Calculated properties

Calculations on lanthanum monosilicide [No. 63] with r²SCAN yield a pressure derivative of the highest mode frequency of 7.3 cm-1/GPa, a mode Grüneisen parameter γ(ω_max) of 1.52, a min. Grüneisen γ (modes ≥ 50 cm-1) of 0.7 and a bulk modulus (K) of 65 GPa.